Simulation summary

[r²SCAN] Fe3Co4Ge (space group P4/mmm): V/N = 11.6 Å3/atom
[HSE06] CaNi2TeO6 (space group R3): calculated smallest direct gap = 4.01 eV, calculated band-gap energy (incl. SOC) = 3.90 eV